Computed values

Calculations on Cr3Rb2CsSe6 (#8) with PET-OMat-S (machine-learned potential) yield a V/N of 25.9 Å^3/atom.